When hexagonal WC (P-6m2, no. 187) is calculated with DFT (r2SCAN), the energy released upon reaction with solid Ni is 0.00 eV per Ni atom and the relative mass increase Δm/m_0 for the first Ni uptake step is 0.0 %. We ran DFT (r2SCAN) on W6RuC7 (P63/mmc) (remark: the crystal is unstable) and found that its energy released upon reaction with solid Ni is 0.04 eV per Ni atom.